Calculated properties

| formula | case | functional | remark | no. of slab bonds still broken at the end |
|---|---|---|---|---|
| bare W(100) | one impact of a neutral 8 eV He atom, incident along the normal, on a line that passes 0.35 Å from W 1.5 Å below the top and 1.87 Å from W 3.1 Å below the top, slab at 0 K | r2SCAN molecular dynamics | not checked against measurements; one trajectory, not a mean | 0.00 |